First-principles data

At the r²SCAN level, RuCo<sub>3</sub>(0001) [P6<sub>3</sub>/mmc] (6.0 Å thick) shows a density of states within about 0.2 eV of the Fermi energy of 1.045 states/eV per atom, a spin polarisation of the electronic states near the Fermi level of -42.01 % and a highest spin moment of any atom of 1.869 Bohr magnetons. According to MACE-MPA-0 (machine-learned potential), a neutral oxygen-site vacancy in Nb<sub>2</sub>SrBaO<sub>6</sub> [Fm-3m] (30-site supercell, all Δμ = 0 relative to the elemental phases) has a formation energy E<sub>f</sub> of 5.6 eV. At the GGA-PBEsol level, α-thallium shows a length of lattice vector a of 3.482 Å and a c lattice constant of 5.473 Å. Experiment gives Tl (P63/mmc) a = 3.46, c = 5.53 Å (hexagonal). At the GGA-PBEsol level, GeSi<sub>3</sub> [R3m] shows a calculated band gap E<sub>g</sub> of 0.5 eV. According to GGA-PBEsol, the (10-10) face of cadmoselite (cadmium selenide) (11.2 Å thick) has a specific surface energy of 0.3 J m⁻². According to GGA-PBE, ZrSe<sub>2</sub> (zirconium diselenide) [P6<sub>3</sub>/mmc] (remark: doubtful) has a density of states within about 0.2 eV of the Fermi energy of 0.241 states/eV per atom. At the MACE-MPA-0 (machine-learned potential) level, Pt<sub>3</sub>Se<sub>4</sub>Te<sub>2</sub>(100) [C2/m] (6.7 Å thick) shows a specific surface energy of 0.5 J m⁻². At the GGA-PBE level, Na2TaNbO6 [C2] shows an average distance between Na and its 4 nearest neighbours of 2.361 Å. According to RPBE, a free-standing 2D crystal of InTe (indium monotelluride) has an electron affinity χ of 3.4 eV. At the WC level, the (100) surface of Pd2GeSi [Pmn21] (7.0 Å film) shows a density of states within about 0.2 eV of the Fermi energy of 0.344 states/eV per atom. At the r2SCAN+rVV10 level, Li<sub>8</sub>Se<sub>3</sub>SO<sub>16</sub> [P1] shows an electron effective mass m* of 0.82 m₀. According to GGA-PBEsol, a neutral germanium-site vacancy (site 3 of 3) in Mo<sub>2</sub>Nb<sub>2</sub>Ge<sub>3</sub>Si<sub>5</sub> [Amm2] (36-site supercell) has a density of states within about 0.4 eV of the Fermi energy of 0.395 states/eV per atom. At the DFT-LDA level, an iodine substitutional on tellurium (site 1 of 3) in Zr<sub>2</sub>SeTe<sub>3</sub> [P3m1] (biaxial ε<sub>∥</sub> = -0.5% on (0001), 8.33% I) shows a calculated energy gap between occupied and unoccupied states of 0.000 eV. According to GGA-PBE, a nitrogen substitutional on oxygen (2-fold site) in alpha-bismuth niobate (1-in-32 replacement) has a total magnetization of the cell of 1 Bohr magnetons and a highest spin moment of any atom of 0.588 Bohr magnetons. At the GGA-PBE level, a neutral H interstitial in Ti5SiN8 [I-4] (28-atom cell) shows a calculated largest gap near E<sub>F</sub> of 1.070 eV and a calculated energy gap between occupied and unoccupied states of 0.000 eV. According to GGA-PBE, Ga2ScAlO6 [R3] has a m<sub>h</sub>* (harmonic average over directions) of 1.835 m₀.